Simulation summary

| Compound | Space group | Case | Method | μe (AMSET, 900 K, second-best axis) [cm²/(V s)] | Relative contribution of polar optical phonons to electron scattering in the pure crystal at 900 K [%] | Inverse electron lifetime due to polar phonons in the impurity-free crystal at 900 K [per ps] | AMSET carrier mobility at an n-type doping level of 10¹⁹ cm⁻³ and T = 900 K [cm²/(V s)] | AMSET n-type conductivity at 900 K for n = 10¹⁹ cm⁻³ [S/cm] | AMSET power factor at 900 K and optimal electron doping along the most favourable axis [μW/(cm K²)] |
|---|---|---|---|---|---|---|---|---|---|
| Na2UTeO7 | Ama2 | temperature: 900, carriers: electrons, doping: 19 | r2SCAN | 0.0 | 75 | 1054.5 | 0.0 | 0.00 | 0.0 |
| Ca2BiF (calcium bismuth fluoride) | P21/c | temperature: 900, carriers: electrons, doping: 19 | r2SCAN | 5 | 98 | 467.6 | 4 | 6 | 10.2 |